AgCu2SiS4 [I-42m] by PBEsol -> electrical resistivity at 300 K 78.4 μΩ cm
Pt5InP [P4/mmm, No. 123], in the Pt5AlP lattice by PBEsol -> electrical resistivity at 300 K 13.2 μΩ cm